Computed values

Calculations on (001)-oriented polar orthorhombic Hf₀.₅Zr₀.₅O₂ (space group Pca2_1) between short-circuited (110)-oriented molybdenum electrodes (8 cation planes thick, ordered alloy, bcc Mo strained to fit the film, abrupt single-domain model, polarization counted from cubic fluorite, with 1/2 O added and 1/2 H added for each outermost cation at its top interface, polarized away from the top interface, at the interface that the polarization points away from) with r²SCAN+rVV10 (remark: not checked against measurements) yield a maximum O–cation rumpling at the film's termination (positive for O outward) of 1.81 Å. With r²SCAN+rVV10, we obtain for (111)-oriented polar orthorhombic Hf₀.₅Zr₀.₅O₂ (space group Pca2_1) between short-circuited (0001)-oriented ruthenium electrodes (6 cation planes thick, ordered alloy, hcp Ru strained to fit the film, abrupt single-domain model, polarization counted from cubic fluorite, with 1/2 N added for each outermost cation at its top interface, polarized away from the top interface, at the interface that the polarization points away from) (remark: not checked against measurements) a maximum O–cation rumpling at the film's termination (positive for O outward) of 1.35 Å.